one O atom filling a single Si vacancy in the top atomic layer of the Si-terminated (10-12) facet of NbSi2, O moves off-site on relaxation | rev-vdW-DF2 | z(O) − z(top atoms of clean surface): 0.36 Å | off-center displacement of O: 1.69 Å | r(O–nearest Nb): 1.93 Å | Bader effective charge of O: -1.04 e | max. host atom displacement: 0.25 Å